Formula; Space group; System; Theory; Result
ZnGa2; P4/mmm, no. 123; -; PBE; frequency of the lowest Γ-point optical mode (negative values denote imaginary frequencies) 44.45 cm⁻¹
In3Ga3B2N8; P3m1, no. 156; -; MACE-MPA-0 (machine-learned potential); frequency of the lowest Γ-point optical mode (negative values denote imaginary frequencies) -134.4 cm⁻¹
InGaAs2; P3m1; -; GFN1-xTB (tight binding); frequency of the lowest Γ-point optical mode (negative values denote imaginary frequencies) 11.80 cm⁻¹
Ga2SbAs; P3m1; -; PBE+D3(BJ); frequency of the lowest Γ-point optical mode (negative values denote imaginary frequencies) 40.44 cm⁻¹
TiSi2; Immm; -; SevenNet-l3i5 (machine-learned potential); frequency of the lowest Γ-point optical mode (negative values denote imaginary frequencies) 219.3 cm⁻¹
BeCd4Zn3Se8; Pm; -; MACE-MPA-0+D3(BJ) (machine-learned potential); frequency of the lowest Γ-point optical mode (negative values denote imaginary frequencies) 23.74 cm⁻¹
Hf3WC4; R-3m, no. 166; -; SevenNet-0 (machine-learned potential); frequency of the lowest Γ-point optical mode (negative values denote imaginary frequencies) 60.03 cm⁻¹
SnSi7; Amm2, no. 38; biaxially strained by +2% in the (001) plane, cell otherwise fixed; r2SCAN; frequency of the lowest Γ-point optical mode (negative values denote imaginary frequencies) 75.70 cm⁻¹
cubic CsO4Cl; F-43m; -; PBE; "frequency of the lowest Γ-point optical mode (negative values denote imaginary frequencies) 22.94 cm⁻¹; direction-averaged optical dielectric constant 2.091"
MgZnO2; P3m1, no. 156; -; SevenNet-0 (machine-learned potential); frequency of the lowest Γ-point optical mode (negative values denote imaginary frequencies) 81.62 cm⁻¹
Pb2CGe; P-4m2, no. 115; -; PBE; frequency of the lowest Γ-point optical mode (negative values denote imaginary frequencies) 45.47 cm⁻¹
RuPtAgAl; F-43m; -; PBEsol; frequency of the lowest Γ-point optical mode (negative values denote imaginary frequencies) 137.3 cm⁻¹
Ga2SeS; P-3m1, no. 164; -; PET-OMAD-S+D3(BJ) (machine-learned potential); frequency of the lowest Γ-point optical mode (negative values denote imaginary frequencies) 24.99 cm⁻¹
half-Heusler NbFeSb; -; sheared by +6.75% between the [001] and [110] axes; PET-OMat-S (machine-learned potential); frequency of the lowest Γ-point optical mode (negative values denote imaginary frequencies) 198.7 cm⁻¹
luzonite-type Ga3AlAs4; -; under 2 GPa; r2SCAN; "frequency of the lowest Γ-point optical mode (negative values denote imaginary frequencies) 78.79 cm⁻¹; direction-averaged optical dielectric constant 10.35"
GaAlP2; P3m1; at 1.5 GPa; GFN1-xTB (tight binding); frequency of the lowest Γ-point optical mode (negative values denote imaginary frequencies) 80.61 cm⁻¹
Al4NPSb2; R3m, no. 160; -; PET-OMat-S (machine-learned potential); frequency of the lowest Γ-point optical mode (negative values denote imaginary frequencies) 33.65 cm⁻¹
In3GaP4; P-43m, no. 215; uniaxial strain ε = -1% along [110]; MACE-MPA-0+D3(BJ) (machine-learned potential); frequency of the lowest Γ-point optical mode (negative values denote imaginary frequencies) 64.71 cm⁻¹
La3HgN; Pm-3m, no. 221; under 1 GPa; PBE+D3; frequency of the lowest Γ-point optical mode (negative values denote imaginary frequencies) 41.49 cm⁻¹
TiSn3O8; Immm, no. 71; uniaxial strain ε = -3% along [100]; PBE; frequency of the lowest Γ-point optical mode (negative values denote imaginary frequencies) 98.82 cm⁻¹
CSi7; R3, no. 146; -; CHGNet 0.3.0 (machine-learned potential); frequency of the lowest Γ-point optical mode (negative values denote imaginary frequencies) 148.0 cm⁻¹
AlInN2; P3m1, no. 156; -; r2SCAN; "frequency of the lowest Γ-point optical mode (negative values denote imaginary frequencies) 151.4 cm⁻¹; direction-averaged optical dielectric constant 5.609; directionally averaged long-wavelength refractive index 2.368"
Tl2OsBr6; Fm-3m, no. 225; in the unit cell of K2OsBr6; MACE-MPA-0 (machine-learned potential); frequency of the lowest Γ-point optical mode (negative values denote imaginary frequencies) -36.91 cm⁻¹
B2 NiAl; -; biaxially strained by +1.6% in the (111) plane, cell otherwise fixed; EAM (force field); frequency of the lowest Γ-point optical mode (negative values denote imaginary frequencies) 301.5 cm⁻¹